AlAsCdSe in Pmn2₁, orthorhombic; the study of doping limits (r2SCAN, against HSE06's band edges); p-type doping limit above the valence-band top 0.52 eV; n-type doping limit below the conduction-band bottom -0.14 eV
Na₂PdS₂ in Cmc2₁, orthorhombic; the study of doping limits (r2SCAN, against HSE06's band edges); p-type doping limit above the valence-band top -0.60 eV; n-type doping limit below the conduction-band bottom -0.12 eV